Compound; Space group; System; Method; Result
tetragonal Zr2PdAu3 intermetallic; P4mm, No. 99; Li dopant on a Pd site, 1 in 4; r²SCAN+rVV10; density of states within about 0.4 eV of the Fermi energy 0.411 states/eV per atom
La3Ir4P4; Immm; -; DFT (PBEsol); density of states within about 0.4 eV of the Fermi energy 0.407 states/eV per atom
Mg2RhAu; Fm-3m; neutral Rh-on-Au antisite, 32-atom cell; r²SCAN+SOC; density of states within about 0.4 eV of the Fermi energy 0.320 states/eV per atom
orthorhombic La2AgCu intermetallic; Pmn21, No. 31; -; DFT (PBEsol); density of states within about 0.4 eV of the Fermi energy 0.968 states/eV per atom
Sr4PdZn3; Pmm2; neutral Zn interstitial, 32-atom cell; HSE06 hybrid DFT; density of states within about 0.4 eV of the Fermi energy 0.548 states/eV per atom
cubic zirconium cobalt germanide (Zr4Co7Ge6); Im-3m, No. 229; -; DFT (PBEsol); density of states within about 0.4 eV of the Fermi energy 0.561 states/eV per atom
trigonal tantalum niobium nitride (TaNb7N4); P3m1, No. 156; neutral missing N atom (site 1 of 4), 48-atom cell; HISS; density of states within about 0.4 eV of the Fermi energy 0.389 states/eV per atom
cubic TiMnFeAl intermetallic; F-43m, No. 216; -; AM05; "density of states within about 0.4 eV of the Fermi energy 0.981 states/eV per atom; spin polarization near the Fermi level -64.76 %; largest local magnetic moment (spin contribution) 1.808 μ_B"
tetragonal hafnium telluride (Hf3Te2); I4/mmm, No. 139; I dopant on a Te site, 1 in 10; r²SCAN+D3(BJ); density of states within about 0.4 eV of the Fermi energy 0.502 states/eV per atom
MgLa7; Fm-3m; neutral Mg vacancy, 32-atom cell; HSE06 hybrid DFT; density of states within about 0.4 eV of the Fermi energy 1.110 states/eV per atom
rhombohedral Y8Pt3PSe4; R-3m, No. 166; neutral missing Y atom (next to 3 Pt and 3 Se), 32-atom cell; HSE06 hybrid DFT; density of states within about 0.4 eV of the Fermi energy 0.465 states/eV per atom
monoclinic palladium arsenide (Pd2As); Cc, No. 9; neutral missing Pd atom (next to 4 As and 8 Pd), 36-atom cell; SOGGA; density of states within about 0.4 eV of the Fermi energy 0.397 states/eV per atom
Pd3Al; P4/mbm; neutral Pd vacancy (13-fold site), 32-atom cell; DFT (PBEsol); density of states within about 0.4 eV of the Fermi energy 0.582 states/eV per atom
PdNb2S4Se2; C2/m; Al substituting for Pd, 1 in 5; TM; density of states within about 0.4 eV of the Fermi energy 0.166 states/eV per atom
tetragonal calcium hafnium platinum phosphide (Ca2HfPt7P3); I-4m2, No. 119; neutral Ca-on-Pt antisite (site 3 of 4), 26-atom cell; r²SCAN+D3(BJ)-ATM+SOC; density of states within about 0.4 eV of the Fermi energy 0.343 states/eV per atom
trigonal barium strontium iridium oxide (BaSrIr2O6); P3m1, No. 156; -; DFT-LDA; density of states within about 0.4 eV of the Fermi energy 0.447 states/eV per atom